Computed values

compound  symmetry  functional  remark  result
AgCrP2S6 (silver chromium thiophosphate)  P2/c  MS0  not the ground state  net spin moment 0.30 Bohr magnetons per atom
La4Mg3Sn  R-3m  DFT (PBEsol)  -  calculated Eg 0.00 eV
CIn2N2O2  P-3m1  DFT (r2SCAN)  -  volume per atom 12.5 A^3/atom
Co3Fe2Pd2  R3m  DFT (PBEsol)  -  volume per atom 12.1 A^3/atom